Simulation summary

Crystal; Symmetry; System; Functional; Remark; Result
amorphous SiO2 on an amorphous InGaZnO4 substrate; -; "In atom (bonded to 6 O at 2.03 to 2.37 Å; 3.2 Å from the defect's centre; 1.8 Å into the amorphous InGaZnO4 from the interface) at a Ga vacancy with added H (charge -2; 3.0 Å into the amorphous InGaZnO4 from the interface) in a stack"; HSE; "one small model of the interface; includes a wider rearrangement of the stack"; ground-state In partial charge from intrinsic atomic orbitals 1.17 e
CuAu-I ordered In0.5Ga0.5As; -; iridium dopant on a gallium site, ordered alloy, lowest-energy configuration for each charge state; HSE; not checked against measurements; "E(+/2+) - E_VBM 0.12 eV; pressure dependence of the (+2/+1) level above EV, d(ET − EV)/dP -20 meV/GPa; pressure coefficient of the energy separation from the (+2/+1) level up to the CBM 124 meV/GPa"
cyclo[CH(SiCl3)CHCHCHCH]/Mo5Si3(110) adsorption system (Si-terminated surface); -; -; detailed balance with unit sticking on rev-vdW-DF2; this method missed its lab check on binding energies; "log10 k_des(200 °C) in s⁻¹ 2.0; log10 k_des(300 °C) in s⁻¹ 5.0; log10 k_des(400 °C) in s⁻¹ 7.1"
ordered Ga0.5Al0.5Sb; P-4m2; tungsten dopant on a gallium site, chemically ordered alloy; DD-RSH-CAM; -; "zero-phonon line (ZPL) for hole capture at q = 0 0.59 eV; relaxation energy for hole capture in charge state 0 0.15 eV; mean energy of the phonons coupled to hole capture by a centre of charge 0 21 meV; lower-bound estimate of the Huang–Rhys parameter S for hole trapping in charge state 0 7.1; classical barrier ΔEb for non-radiative hole capture in the 0 charge state 0.34 eV; emission maximum assuming radiative hole capture by a center of charge 0 0.44 eV"
aqueous-phase [FeI2(H2O)4]+; -; sextet state, octahedral geometry; B3LYP-D4/C-PCM with no outer waters; -; "shortest iron–iodine bond length 2.630 Å; longest Fe–I bond 2.667 Å; d_min(Fe–OH2) 2.106 Å; largest Fe–Ow bond distance 2.187 Å"
In2O3 with an amorphous structure; -; "In atom (bonded to 5 O; 3.72 Å from the defect) at interstitial H (charge +1; as a hydroxyl; nearest metals In at 2.5 Å, In at 2.6 Å, In at 2.7 Å, In at 2.8 Å and In at 2.9 Å)"; r²SCAN; "not checked against measurements; a learned potential made the glass; without the cell's charged background, about 0.2 eV higher per unit of positive charge; with the core hole its sign may differ"; "initial-state chemical shift of the In 1s binding energy from its mean in the defect-free film -0.07 eV; initial-state In 1s core-level binding energy shift relative to the same atom in the defect-free structure 0.04 eV"
trimethylsilylated α-cristobalite SiO2(101) (2.4 OSiMe3/nm², 2.4 OH/nm²); -; "N atom (in a molecule with no bond to the surface; bonded to 2 C and Mo; one of 2 alike) of intact adsorbed Mo(NtBu)2(NMe2)2, adsorbate coverage of 0.61 per nm²"; PBEsol ΔSCF on r2SCAN+rVV10 geometries; "its lab check passed, but had no case like this; one of several forms of this termination"; EB(N 1s) (adsorbate-free surface E_vac = 0, calibrated to one experimental line) 402.41 eV
B grain-boundary diffusion in bcc Mo, Σ9 (221)/[1-10] symmetric tilt boundary; -; -; r²SCAN; this method missed its lab check; ΔE_seg (reference: most stable solute site in bulk Mo, negative = segregation favored) -2.94 eV
corundum (aluminium oxide); -; defect pair of the oxygen vacancy and a nitrogen dopant on an oxygen site, total magnetic moment 0 μB for q = +3 and 1 μB for q = +2, metastable configuration at q = +3; DD-r2SCAN; -; "mass-weighted atomic displacement between the relaxed +3 and +2 charge states 4.03 amu^½ Å; largest atom displacement on changing charge state, +3/+2 0.65 Å"
Sb/Ir(111) (single adatom); -; -; r2SCAN+rVV10; -; "d_min(adatom–Ir) at the saddle point of the lowest-energy hopping path 2.55 Å; elevation above the unadsorbed surface's outermost atom at the activated state of the easiest hop 2.13 Å; Bader charge in the transition state (TS) of the easiest hop 0.57 e; adatom local spin magnetic moment, magnitude, by Hirshfeld analysis at the saddle of the minimum-barrier hop 0.00 Bohr magnetons"
a bilayer of WSiGeN4 (N-Si-N-W-N-Ge-N from the bottom) on WSi2N4 midway between AbBcBbA BaAcAaB and AbBcBbA CbBaBbC stacking; -; sites lettered from the bottom, anions in capitals, strained to a common lattice; rev-vdW-DF2; not checked against measurements; "E_rel (reference: AbBcBbA BaAcAaB stacking) 35.67 meV per unit cell; interlayer distance between facing atomic planes 3.094 Å; electrostatic potential difference (vacuum above minus vacuum below) -544.9 mV"
amorphous In-Zn oxide (In:Zn = 2:1); -; O atom (bonded to 2 In and 2 Zn at 1.97 to 2.23 Å), defect-free, quenched sample 7; HSE06 on r2SCAN geometries; "such values missed their lab check; a learned potential made the glass"; C_Q (e²qQ/h) of ¹⁷O 2.42 MHz
anatase-phase TiO2 (space group I41/amd) with 0.781% of the O atoms replaced by H (4.6×10²⁰ cm⁻³); -; periodic dopants in charge state q = 0, undoped lattice parameters from r2SCAN, w/o SOC; LAK on r2SCAN geometries; not checked against measurements; impurity potential seen by electrons 0.12 eV from EC at a crystal momentum transfer of 0.66 Å⁻¹ (rms matrix element × V_cell) 9 eV Å³
beta-trisilicon tetranitride; -; defect pair of hydrogen at an interstitial site and the silicon vacancy, spin magnetic moments of 1 and 0 μB in charge states -2 and -3, respectively; r²SCAN; "one charge is never the lowest (negative U); from an extrapolated curve; such barriers missed their lab check, and real ones can be far lower"; height of the crossing point above the initial-state minimum in the configuration coordinate diagram, hole capture at q = -3 1.21 eV
Ga2O3 with an amorphous structure; -; Ga atom (bonded to 6 O at 1.91 to 2.20 Å), sample 5, generated by quenching, no defect introduced; r²SCAN; "such values missed their lab check; a learned potential made the glass"; "nuclear quadrupole coupling constant C_Q of ⁷¹Ga -16.8 MHz; electric-field-gradient (EFG) asymmetry η 0.76"
aqueous [Hf(C4H4O4)(OH)2(H2O)2] complex; -; "octahedral, singlet, ligand bound by 2 carboxyl O; ligand, in any protonation state: succinate"; ωB97M-V/SMD//B3LYP-D4 with no outer waters; -; "IAO charge on Hf 1.73 e; intrinsic atomic orbital charge on the succinate ligand -1.25 e; average intrinsic atomic orbital (IAO) charge per coordinated water molecule 0.20 e; mean q_IAO per OH ligand -0.43 e; most positive H atomic charge (IAO) 0.447 e"
clean TiN(100) surface; -; "surface Ti atom (bonded to 5 N, and to F of the adsorbate; 0.2 Å above the adsorbate-free surface's top heavy atom; one of 3 alike) beside reacted SF4 (split into FS (on Ti) and 3 × F (on Ti)), adsorbate coverage of 0.86 per nm²"; r2SCAN ΔSCF on r2SCAN+rVV10 geometries; "its lab check passed, but had no case like this; its calibration, in a metal, may not carry over; other products may be lower"; EB(Ti 2p3/2) (EF = 0, calibrated to one experimental line) 455.73 eV
interstitial O near the interface of amorphous HfO2 on amorphous In3GaZn2O8; -; 5.1 Å into the amorphous HfO2 from interface 1, bonded to 2 Hf + 1 O at charge 0, bonded to 3 Hf at charge -2, Fermi level at the VBM of amorphous In3GaZn2O8, against O2 molecules; HISS; "one site in one model; not checked against measurements"; "E_f (q = 0) 0.65 eV; E_f (q = -2) 3.85 eV"
hydroxylated m-HfO2(-111) with terminal and bridging OH coverages of 2.3 and 2.3 nm⁻²; -; Ti atom (bonded to 4 F, and to 2 O of the surface) of intact adsorbed TiF4, adsorbate coverage of 0.76 per nm²; PBEsol ΔSCF on r2SCAN+rVV10 geometries; "its lab check passed, but had no case like this; its calibration, in a metal, may not carry over; less sure, as electrons probably drifted into a level that the hole pulls down; less sure for a transition metal in a compound"; EB(Ti 2p3/2) (adsorbate-free surface E_vac = 0, calibrated to one experimental line) 463.76 eV
Cl interstitial in amorphous In-Ga-Zn-O (In:Ga:Zn = 2:3:1); -; site where it sits as a chloride ion in charge state -1, Cl bonded to Zn at 2.40 Å and In at 2.50 Å, EF at the CBM, relative to ½Cl2; r²SCAN; "a learned potential made the glass; not checked against measurements; one site in one model; includes a lasting rearrangement of the glass"; E_f (q = -1) -1.85 eV
MgO with a hydroxylated (111) face carrying bridging OH at an areal density of 13.1 nm⁻²; -; "C atom (in C5H7O2, which has no bond to the surface; bonded to O and 2 C; one of 2 alike) of reacted acetylacetone (enol) (split into C5H7O2 (with no bond to the surface) and H (on O)), adsorbate coverage of 1.09 per nm²"; r2SCAN on r2SCAN+rVV10 geometries; "other products may be lower; less sure, as electrons probably drifted into a level that the hole pulls down"; "final-state partial charge on C from Bader analysis, including the charge of the core hole -0.32 e; adsorbate's uptake of Bader electrons in response to core ionisation (overstates the charge transfer) 0.12"
thermal ALD of CuAl2 on Al/Cu-terminated θ-CuAl2(101) from Cu(hfac)(cod), then AlI3, then H2; -; doses: 10 Pa for 2 s then 100 Pa for 10 s then 100 Pa for 10 s, with 5 s purges, cod: 1,5-cyclooctadiene, hfac: hexafluoroacetylacetonate; a mean-field microkinetic model on optB88-vdW//rev-vdW-DF2 (worse than guessing on published processes); "this model missed its lab check; the precursor already loosens a ligand as it lands; the model has no sink for the precursor's carbon, so any that stays limits growth; saturation is unsure, as dense layers rebuild the surface; no growth of CuAl2, with solid C favoured; that may be false, as this functional puts deposition too far uphill; not yet steady"; "net number of Al atoms deposited per unit area per cycle at 200 °C -0.084 atoms/nm²; net number of Cu atoms deposited per unit area per cycle at 200 °C -0.011 atoms/nm²"
m-zirconium oxide; -; sulfur dopant on an oxygen site, charge -1, spin 1/2, on the O site with 3 Zr at a mean 2.09 Å, about C1 symmetry, nucleus: Zr with 6 O at 2.15 to 2.29 Å and 1 S at 2.42 Å, with the most spin; r2SCAN on HSE06 geometries; "hardly checked against measurements for such a metal; the orbital term is left out, and may be large; the isotropic part lacks core polarization; in a test radical the isotropic part was over 25% off the all-electron value"; ⁹¹Zr anisotropic hyperfine coupling constant b (A∥ = a + 2b) 7.47 MHz
gallium(III) arsenide; -; tantalum dopant on a gallium site, spin magnetic moments of 1 and 2 μB in charge states +1 and 0, respectively; HSE; such values missed their lab check; "relaxation energy in charge state +1, from the equilibrium geometry of charge state 0 0.09 eV; Huang–Rhys factor on the q = +1 potential energy surface, starting from the q = 0 structure 4.4; effective phonon energy at charge +1, +1/0 configuration coordinate 20 meV; relaxation energy in charge state 0, from the equilibrium geometry of charge state +1 0.09 eV; Huang–Rhys factor on the q = 0 potential energy surface, starting from the q = +1 structure 4.3; effective phonon energy at charge 0, +1/0 configuration coordinate 20 meV"